crystal, system, functional, remark, result
"Zn–O scission by H2PO4⁻(aq) in a cluster model of In, Ga, Zn or Sn oxide such as IGZO or ITO (Zn(OH)(H2O)2–OZn(OH)(H2O)2)", "3 additional explicit waters, etchant concentration 1 mol/L, via initial coordination of the entering group to the metal", LC-ωPBE-D3(BJ)/SMD//B3LYP-D4, "this method missed its lab check; the metal has fewer neighbors than in many solids, so may react far more easily than its film; the metal may hold too few waters; ωB97M-V's barriers on metals are below measured ones; forms with a further bridge, which can be much lower, were left out", largest free energy barrier at 25 °C measured from the reactants or any preceding minimum 26.0 kJ mol⁻¹; log10 of the pseudo-first-order Eyring rate constant per bond in s⁻¹ at 25 °C and 1 mol/L etchant 8.2
H3PO4-promoted hydrolytic cleavage of the Si(NH2)2-NH bond (Si–N) in cyclic Si(NH2)2NH(SiH2NH)2 (a cluster model for silicon nitride) in water, "3 extra explicit H2O, [etchant] = 1 M, associative pathway", PBE0-D3(BJ)/SMD//B3LYP-D4, "this method missed its lab check; another path, with a much lower barrier, may be taken instead; ωB97M-V's Si-N barriers are far below those from measured etch rates", largest free energy barrier at 25 °C measured from the reactants or any preceding minimum 44.9 kJ mol⁻¹; log10 of the pseudo-first-order Eyring rate constant per bond in s⁻¹ at 25 °C and 1 mol/L etchant 4.9
cleavage of the Ge–Si bond by HF in water for the GeH2(OH)-SiH3 cluster model of SiGe, "adduct-free direct pathway, 1 M etchant, 3 added explicit waters", DLPNO-CCSD(T)/CBS//B3LYP-D4 plus ωB97M-V/SMD solvation, this method missed its lab check; ωB97M-V's barriers for Ge and SiGe are far above those from measured etch rates, largest free energy barrier at 25 °C measured from the reactants or any preceding minimum 168.3 kJ mol⁻¹; log10 of the pseudo-first-order Eyring rate constant per bond in s⁻¹ at 25 °C and 1 mol/L etchant -16.7
aqueous cleavage of the Al-N bond of [Al(OH)3-NH2]⁻ (a cluster model of AlN in an alkali) by H2O2 (keeping its O-O bond), "3 additional explicit waters, etchant concentration 1 mol/L, via initial coordination of the entering group to the metal", LC-ωPBE-D3(BJ)/SMD//B3LYP-D4, "this method missed its lab check; the metal has fewer neighbors than in many solids, so may react far more easily than its film; the metal may hold too few waters; ωB97M-V's barriers on metals are below measured ones", largest free energy barrier at 25 °C measured from the reactants or any preceding minimum 42.8 kJ mol⁻¹; log10 of the pseudo-first-order Eyring rate constant per bond in s⁻¹ at 25 °C and 1 mol/L etchant 5.3
the aqueous cleavage of the Si-O bond of Si(OSiH3)2(CH3)-OSiH3 (a cluster model of a low-k organosilicate) by H2F3⁻, "3 further explicit waters, etchant at 1 mol/L, associative path", ωB97M-V/SMD//B3LYP-D4, this method missed its lab check, "largest free energy barrier at 25 °C measured from the reactants or any preceding minimum 65.4 kJ mol⁻¹; log10 of the pseudo-first-order Eyring rate constant per bond in s⁻¹ at 25 °C and 1 mol/L etchant 1.3; log_10 of the second-order transition-state theory rate constant per bond in M⁻¹ s⁻¹ (25 °C, dilute limit) 1.3"
the aqueous cleavage of the Zr-N bond of ZrF3-NHZr(OH)3 (a cluster model of the oxidised surface of a nitride of Zr) by HF2⁻, "3 further explicit waters, etchant at 1 mol/L, a path on which the metal first binds the new group", ωB97M-V/SMD//B3LYP-D4, "this method missed its lab check; another path, with a much lower barrier, may be taken instead; the metal has fewer neighbors than in many solids, so may react far more easily than its film; the metal may hold too few waters; ωB97M-V's barriers on metals are below measured ones; forms with a further bridge, which can be much lower, were left out", largest free energy barrier at 25 °C measured from the reactants or any preceding minimum 84.4 kJ mol⁻¹; log10 of the pseudo-first-order Eyring rate constant per bond in s⁻¹ at 25 °C and 1 mol/L etchant -2.0
the aqueous cleavage of the Si-O bond of SiH(OSiH3)2-OSiH3 (a cluster model of hydrogen silsesquioxane) by HF with H3O⁺, "3 further explicit waters, etchant at 1 mol/L, its parts already together, an alternative to the lowest path found, associative path", PBE0-D3(BJ)/SMD//B3LYP-D4, this method missed its lab check, largest free energy barrier at 25 °C measured from the reactants or any preceding minimum 81.3 kJ mol⁻¹
acetic acid attack in water that cleaves the Ge–O bond of a Ge(OH)3-OGe(OH)3 cluster used to model GeO2, "3 extra explicit H2O, [etchant] = 1 M, associative pathway", PBE0-D3(BJ)/SMD//B3LYP-D4, this method missed its lab check, largest free energy barrier at 25 °C measured from the reactants or any preceding minimum 42.9 kJ mol⁻¹; log10 of the pseudo-first-order Eyring rate constant per bond in s⁻¹ at 25 °C and 1 mol/L etchant 5.3